Simulation summary

formula  space group  case  functional  remark  lattice thermal conductivity at 300 K (free paths limited by boundaries to 20 nm) [W/(m K)]  lattice thermal conductivity at 300 K (free paths limited by boundaries to 100 nm) [W/(m K)]  lattice thermal conductivity at 300 K (free paths limited by boundaries to 1000 nm) [W/(m K)]
bixbyite indium oxide  Ia-3  substitutional Ni impurity at the In site, S6 site of the In sublattice, net charge +1, 1x10^20 defects per cm^3, ignoring scattering by free electrons and holes  HSE06 (partly with r²SCAN force constants) + T-matrix and Boltzmann transport  the same calculation in r2SCAN missed its lab check on dopants that give free carriers; the defect's scattering is probably a little low; the change in the bonds probably reaches beyond the atoms calculated  3.56  5.82  9.64